Computed values

Compound, Space group, Method, Remark, Magnetization M [Bohr magnetons per atom]
cubic AuBiCa, -, r2SCAN, -, 0.00
Al2O6W, No. 162, r²SCAN+U, -, 0.00
CdS4Sb2, No. 12, r²SCAN+rVV10, -, 0.00
NiTiY, No. 129, r2SCAN, -, 0.00
Al17N3O21, No. 1, HSE06, -, 0.00
Na2Cr2O7 (sodium dichromate), No. 2, r2SCAN, -, 0.00
Br9CsK2Sb2, No. 164, r²SCAN+rVV10, -, 0.00
Li7Cd2, P-3m1, r2SCAN, -, 0.00
As24Cd15FeP8Sn16, No. 1, r²SCAN+rVV10, -, 0.00
LaNaO4Ti, No. 129, HSE06, -, 0.00
Al20Gd11O48Y, No. 22, r2SCAN, the magnetic order is undecided, 0.09
ordered BeSnAs1.5P0.5, No. 5, HSE06, -, 0.00